Ag3 Co2 In1 Ru4 in Amm2, orthorhombic, at the lattice parameters of Co₂InAg₃Cu₄ | r2SCAN+rVV10 | net magnetic moment μ: 0.9 μB per atom
V2S5 in P21/m | r2SCAN+D3(BJ) | ΔEf: -0.7 eV atom⁻¹
Fe1 Sc2 Sn2 Tl4 in I4/mmm, tetragonal | TM (remark: doubtful: the cell isn't fully relaxed) | atomic volume: 23 A^3/atom
zinc sulfide in P6₃mc, hexagonal, ε_biax = +3% in the (0001) plane, all other strains zero | HSE06@PBE | calculated lowest direct bandgap: 2.913 eV [expt.: unstrained ZnS (zinc blende, F-43m): band gap 3.7 eV]